Simulation summary

At the B3LYP-D4/C-PCM level, the first transition state in the aqueous oxidation of the Si-Ge bond of Si(OSiH3)3-GeH3 (a cluster model of SiGe under its native oxide) by H2O2 (3 further explicit waters, etchant at 1 mol/L, multistep oxidation; at this point: Si-O forms and 4 H transfers) shows a distance between the central Si and the leaving Ge of 2.406 Å, an abs(ν_imag) of 354 1/cm, a Si-O distance (forming bond) of 1.788 Å and an angle θ between the incipient bond and the bond to the leaving group (LG) of 86 degrees.